DFT results

Compound & Symmetry & System & Theory & Remark & Result \\
\hline
Ta2MoWS8 & Pmm2 & - & r2SCAN+D3(BJ) & - & density of states within about 0.4 eV of the Fermi level 0.414 states/eV per atom; shear modulus (Hill average) 36.29 GPa; Young's modulus (Hill average) 90.20 GPa; energy of mixing from TaMoS4 and TaWS4 in the Pmma structure -0.052 meV/atom; Poisson's ratio (Hill average) 0.243 \\
tetragonal FeSi2 & - & Si-site Pt (Pt(Si)), 6.25% Pt substitution & DFT (r2SCAN) & - & density of states within about 0.4 eV of the Fermi level 0.297 states/eV per atom \\
Ta2InSe2S2 & Cm, monoclinic & neutral Se vacancy (V(Se)), 35-site supercell & r2SCAN+SOC & - & density of states within about 0.4 eV of the Fermi level 0.402 states/eV per atom \\
Mg2LaAg & F-43m, cubic & neutral Mg vacancy (V(Mg)) (next to 4 Ag and 4 Mg), 64-site supercell & hybrid DFT (HSE06) & - & density of states within about 0.4 eV of the Fermi level 0.541 states/eV per atom \\
ZrInSeS & R3m & W substituting for Zr, 1 in 7 & hybrid DFT (HSE06) & doubtful: the cells may differ in a second way, such as a distortion that only some of them made, so their differences needn't come from the stated change & density of states within about 0.4 eV of the Fermi level 0.254 states/eV per atom \\
MgZr3N & Cmcm, orthorhombic & - & hybrid DFT (HSE06) & - & density of states within about 0.4 eV of the Fermi level 0.449 states/eV per atom \\
Ti3FePd12 & P-6m2, hexagonal & neutral Ti vacancy (V(Ti)) (site 1 of 2), 48-site supercell & DFT-PBEsol & - & density of states within about 0.4 eV of the Fermi level 0.764 states/eV per atom; spin polarisation near the Fermi level -0.11 %; largest spin moment on one atom 3.357 μB \\
LuRhSn & P31m & Ag substituting for Rh (next to 6 Lu and 3 Sn), 1 in 9 & DFT-PBEsol & - & density of states within about 0.4 eV of the Fermi level 0.478 states/eV per atom \\
Hf5Pt3 & P63/mcm & neutral Pt vacancy, 32-atom cell & MS-PBEl & - & density of states within about 0.4 eV of the Fermi level 0.894 states/eV per atom \\
In2Ga2SeTe3 & Cm, monoclinic & - & DFT (r2SCAN) & - & density of states within about 0.4 eV of the Fermi level 0.379 states/eV per atom \\
Y2VIr3 & R-3m, rhombohedral & neutral Y vacancy (Vac(Y)), 24-site supercell & DFT (r2SCAN) & - & density of states within about 0.4 eV of the Fermi level 0.614 states/eV per atom \\
Nb2WCN2 & P-6m2 & neutral C vacancy, 24-atom cell & DFT (r2SCAN) & - & density of states within about 0.4 eV of the Fermi level 0.354 states/eV per atom \\
Sr5InGa5 & P-6m2, hexagonal & neutral Sr self-interstitial (Sr(i)), 33-site supercell & r2SCAN+SOC & - & density of states within about 0.4 eV of the Fermi level 0.446 states/eV per atom \\
MgCo2BiO6 & R3, rhombohedral & - & PBEsol+U & - & density of states within about 0.4 eV of the Fermi level 0.245 states/eV per atom \\
Sn3Ge8C3 & Cm, monoclinic & neutral Ge self-interstitial (Ge(i)), 42-site supercell & DFT-PBEsol & - & density of states within about 0.4 eV of the Fermi level 0.196 states/eV per atom \\
Sc4Ru2NiGa & R-3m, rhombohedral & neutral Ga vacancy (V(Ga)), 32-site supercell & hybrid DFT (HSE06) & - & density of states within about 0.4 eV of the Fermi level 0.409 states/eV per atom \\
Mg4Rh3Ni & R-3m & - & AM05 & - & density of states within about 0.4 eV of the Fermi level 0.660 states/eV per atom \\
ZrOsAs & P31m, trigonal & As-site Al (Al(As)) (next to 6 Os and 3 Zr), on 1 of 9 sublattice sites & hybrid DFT (HSE06) & doubtful: the cells may differ in a second way, such as a distortion that only some of them made, so their differences needn't come from the stated change & density of states within about 0.4 eV of the Fermi level 0.331 states/eV per atom \\
Ti3Mo & Fm-3m, cubic & - & DFT-PBEsol & - & density of states within about 0.4 eV of the Fermi level 1.649 states/eV per atom; spin polarisation near the Fermi level 5.89 %; largest spin moment on one atom 0.747 μB \\
NaRhF6 & Fm-3m, cubic & F-site O (O(F)), 16.7% O substitution & DFT-PBEsol & doubtful: the average over energy may be far from the value at the Fermi level itself, and can even change the other way & density of states within about 0.4 eV of the Fermi level 0.443 states/eV per atom \\
SrNi4O8 & R-3m, rhombohedral & Ni-site Co (Co(Ni)) (site 1 of 2), 25% Co substitution & DFT (r2SCAN) & - & density of states within about 0.4 eV of the Fermi level 0.390 states/eV per atom; spin polarisation near the Fermi level 90.54 %; net spin moment of the cell 1 μB; largest spin moment on one atom 0.366 μB \\
FeRh2Al3 & P4/mmm, tetragonal & neutral Fe vacancy (V(Fe)), 24-site supercell & DFT (r2SCAN) & - & density of states within about 0.4 eV of the Fermi level 0.313 states/eV per atom \\
TaMnPt2 & P4/mmm, tetragonal & neutral Pt-on-Ta antisite (Pt(Ta)), 32-site supercell & DFT-PBEsol & - & density of states within about 0.4 eV of the Fermi level 0.532 states/eV per atom; spin polarisation near the Fermi level -24.60 %; net spin moment of the cell 19.55 μB; largest spin moment on one atom 2.947 μB \\
MnCoNi6 & C2/m, monoclinic & - & optB88-vdW & - & density of states within about 0.4 eV of the Fermi level 1.342 states/eV per atom; spin polarisation near the Fermi level -40.15 %; largest spin moment on one atom 3.043 μB \\